| Compound | Case | Method | Remark | Maxwellian electron-impact ionization rate coefficient at T_e = 2 eV [m³/s] | Maxwellian electron-impact ionization rate coefficient at T_e = 3 eV [m³/s] | Maxwellian electron-impact ionization rate coefficient at T_e = 5 eV [m³/s] | Maxwellian electron-impact ionization rate coefficient at T_e = 10 eV [m³/s] |
|---|---|---|---|---|---|---|---|
| gaseous Zr(OMe)4(OH2) | name: aquatetramethoxozirconium | binary-encounter-Bethe (BEB) theory on Hartree-Fock orbitals with an ωB97M-V threshold | not checked against measurements; Hartree-Fock's electronic state may differ from DFT's | 4e-16 | 3.4e-15 | 2.4e-14 | 1.4e-13 |